{"formula": "bare TiN(100)", "case": "tricarbonyl(trimethylenemethane)ruthenium adsorbed on a full inhibitor layer of trimethoxy(phenyl)silane (bound by SiPh(OMe)3 → SiC8H11O2* + CH3O*; 1.1 per nm²), less one molecule per cell,, 1.78 nm² cell", "xc": "rev-vdW-DF2//r²SCAN+rVV10", "remark": "not checked against measurements; its electronic state is in doubt", "adsorption energy for molecular (undissociated) adsorption, negative if favorable [eV]": -0.76}
{"formula": "OH-terminated amorphous HfO2 (6.7 OH nm⁻²)", "case": "H2O adsorbed on a full inhibitor layer of butyl(dimethylamino)dimethylsilane (bound by SiMe2(nBu)(NMe2) + H* → SiC6H15* + C2H7N; 2.5 per nm²), 1.19 nm² cell", "xc": "rev-vdW-DF2//r²SCAN+rVV10", "remark": "r2SCAN+rVV10 missed its lab check on layers' densities and losses; one patch of a glass that a learned potential made", "adsorption energy for molecular (undissociated) adsorption, negative if favorable [eV]": -0.92}
{"formula": "bare W(110)", "case": "(tert-butylimido)tris(dimethylamido)tantalum adsorbed on a full inhibitor layer of butanethiol (bound by BuSH → C4H9S* + ½ H2; 6.1 per nm²), 1.48 nm² cell", "xc": "optB88-vdW//r²SCAN+rVV10", "remark": "not checked against measurements", "adsorption energy for molecular (undissociated) adsorption, negative if favorable [eV]": -0.80}
{"formula": "OH-terminated amorphous SiO2 (4.1 OH nm⁻²)", "case": "MoCl5 adsorbed on a full inhibitor layer of (dimethylamino)dimethyl(octyl)silane (bound by SiMe2(nOct)(NMe2) + H* → SiC10H23* + C2H7N; 2.8 per nm²), less one molecule per cell,, 1.45 nm² cell", "xc": "r²SCAN+rVV10", "remark": "not checked against measurements; a better pose may have been missed; one patch of a glass that a learned potential made; the reference layer relaxed to a lower form; the slab has a lower form", "adsorption energy for molecular (undissociated) adsorption, negative if favorable [eV]": -0.67}
{"formula": "Ru(0001) (clean surface)", "case": "TiBr4 adsorbed on a full inhibitor layer of butanethiol (bound by BuSH → C4H9S* + ½ H2; 5.7 per nm²), less one molecule per cell,, 1.57 nm² cell", "xc": "optB88-vdW//r²SCAN+rVV10", "remark": "not checked against measurements; it binds more strongly between the inhibitors; the adsorbed precursor is ionized, so this holds only at about one per cell", "adsorption energy for molecular (undissociated) adsorption, negative if favorable [eV]": -1.11}
{"formula": "Cu(111) (clean surface)", "case": "(2,4-dimethylpentadienyl)(ethylcyclopentadienyl)ruthenium adsorbed on a full inhibitor layer of acetic acid (bound by AcOH → C2H3O2* + ½ H2; 6.7 per nm²), 1.48 nm² cell", "xc": "r²SCAN+rVV10", "remark": "not checked against measurements", "adsorption energy for molecular (undissociated) adsorption, negative if favorable [eV]": -0.44}